monoclinic HfO₂(-111) ALD starting surface with 2.3 terminal hydroxyls and 2.3 bridging hydroxyls (OH) per nm², reaction O-H* + O-AlMe(OiPr)* → (O)2Al(OiPr)* + CH4 (later ligand exchange; following O-H* + AlMe2(OiPr) → O-AlMe(OiPr)* + CH4; the grafted Al is bonded to one O and one OH of the surface), cell cross-section 1.31 nm² parallel to the surface; transition-state theory on ωB97M-V//r2SCAN+rVV10 (remark: r2SCAN+rVV10 missed its lab check on barriers); log10 of the rate constant of crossing the barrier in s⁻¹ (100 °C): -11.4; log10 of the rate constant of crossing the barrier in s⁻¹ (200 °C): -6.2; log10 of the rate constant of crossing the barrier in s⁻¹ (300 °C): -2.8; log10 of the rate constant of crossing the barrier in s⁻¹ (400 °C): -0.5
α-cristobalite SiO₂(101) at a hydroxyl coverage of 4.9 nm⁻² (one OH per silanol Si), reaction O-Ta(NMe2)4* → O-Ta(NMe2)2(NMeCH2)* + HNMe2 (hydrogen transfer between ligands; following O-H* + Ta(NMe2)5 → O-Ta(NMe2)4* + HNMe2; the grafted Ta is bonded to one O of the surface), calculated in a cell of 1.63 square nanometers; transition-state theory on HSE06-D3(BJ)//r2SCAN+rVV10 with a ωB97M-V cluster correction (remark: not checked against measurements; a lower path may exist); log10 of the rate constant of crossing the barrier in s⁻¹ (100 °C): -7.6; log10 of the rate constant of crossing the barrier in s⁻¹ (200 °C): -3.2; log10 of the rate constant of crossing the barrier in s⁻¹ (300 °C): -0.4; log10 of the rate constant of crossing the barrier in s⁻¹ (400 °C): 1.6
clean (2×2)-reconstructed InN(0001) with indium adatoms, reaction NH2N(CH3)2(g) → NH2* + N(CH3)2* (dissociative adsorption; NH2 goes to the In rest atom and N(CH3)2 to the In adatom) at an adatom and the nearest rest atom (bare In and bare In), cell cross-section 1.30 nm² parallel to the surface; transition-state theory on HSE06-D3(BJ)//r2SCAN+rVV10 (remark: r2SCAN+rVV10 missed its lab check on barriers; its electronic state is in doubt; the surface has already gained unpaired spins); log10 of the rate constant of crossing the barrier in s⁻¹ (from the adsorbed state, 400 °C): 5.7; log10 of the rate constant of crossing the barrier in s⁻¹ (from the adsorbed state, 550 °C): 7.2; log10 of the rate constant of crossing the barrier in s⁻¹ (from the adsorbed state, 700 °C): 8.2
a-Al₂O₃ surface, F surface density 7.2 nm⁻², ligand transfer F* + AlCl2(CH3) → Cl* + AlFCl(CH3), which hands Cl to a top Al atom (originally bonded to 2 O and 2 F), simulation cell with a 1.11 nm² cross-section parallel to the surface; transition-state theory on RPBE//r2SCAN+rVV10 (remark: r2SCAN+rVV10 missed its lab check on barriers; a higher saddle may lie on the way; one patch of a glass that a learned potential made; the products lie above the transition state; the surface is metastable, as it has a lower form); log10 of the rate constant of crossing the barrier in s⁻¹ (from the adsorbed state, 150 °C): 4.6; log10 of the rate constant of crossing the barrier in s⁻¹ (from the adsorbed state, 250 °C): 6.1; log10 of the rate constant of crossing the barrier in s⁻¹ (from the adsorbed state, 350 °C): 7.1